{"compound": "otherwise adsorbate-free Si(001)-(2×1) slab containing rebonded SB steps", "system": "reaction SiH2Cl* → SiH2* + Cl* (decomposition of an adsorbed fragment; the group's Cl moves to a surface Si atom that is three or more bonds from its site, and its Si atom bonds to a surface Si atom that is bonded to its site) at two neighbouring rebonded atoms at a step's foot (Si-SiH2Cl and Si-Cl), slab model with a 4.73 nm² lateral cell", "method": "HSE06-D3(BJ)//r2SCAN+rVV10", "remark": "r2SCAN+rVV10 missed its lab check on barriers; a bare dimer is flat rather than buckled in some state; its electronic state is in doubt; the steps were kept buckled, though a level form with spins is lower in some methods", "activation barrier [eV]": 1.09, "reverse barrier [eV]": 1.67}
{"compound": "dried non-crystalline SiO2 featuring exposed, strained Si sites and free OH groups at an areal density of 1.4 nm⁻²", "system": "reaction MoOCl4 → MoOCl2* + Cl* + Cl* (in which further bonds part too, opening one of the surface's Si-O bonds), 1.45 nm² of surface per supercell", "method": "HSE06-D3(BJ)//r2SCAN+rVV10", "remark": "r2SCAN+rVV10 missed its lab check on barriers; a lower path may exist; one patch of a glass that a learned potential made; the slab has a lower form", "activation barrier (from the adsorbed state) [eV]": 0.03, "transition-state energy (relative to the separated reactants) [eV]": -0.89}
{"compound": "bare Si0.5Ge0.5(100), with buckled dimers (p(2×2))", "system": "reaction PH2(tBu) → PH2* + tBu* (PH2(tBu) = (tert-butyl)phosphine), 1.22 nm² cell", "method": "r2SCAN+rVV10", "remark": "this method missed its lab check on barriers; a lower path may exist; one random arrangement of the alloy", "activation barrier (from the adsorbed state) [eV]": 2.64, "transition-state energy (relative to the separated reactants) [eV]": 0.84}